Q: What does DFT-r2SCAN give for YSc2Te4 in C2/m, #12?
A: The density of states within about 0.2 eV of the Fermi level is 0.504 states/eV per atom.

Task: estimate the DFT-HSE06 result for Hf6MoAl in I4/mmm.
Answer: density of states within about 0.2 eV of the Fermi level 0.577 states/eV per atom